Calculated properties

compound; space group; theory; energy of formation [eV per atom]
GaAl2N2Sb; P2_1; PET-OMat-S (machine-learned potential); -0.5